Crystal  Symmetry  Functional  Remark  E_mix (ref. ZrTiO4 and HfTiO4, both Pnc2) [meV per atom]
HfZrTi2O8  P2  DFT (r2SCAN)  doubtful: it includes the strain energy of another functional's geometry  0.558